Simulation summary

formula  symmetry  case  theory  remark  result
O4 S1 Zn2  P2/c, no. 13  (001) biaxial strain, ε = +0.75%  LDA  -  hole effective mass m_h* harmonically averaged over directions 0.628 m₀; energy difference ΔE with respect to the unstrained lattice 0.426 meV/atom; mean biaxial stress (tension positive) 0.629 GPa
Mg4 O8 Si1 Sn1  F-43m, no. 216  (001) biaxial strain, ε = -0.8%  PBEsol  doubtful  hole effective mass m_h* harmonically averaged over directions 3.284 m₀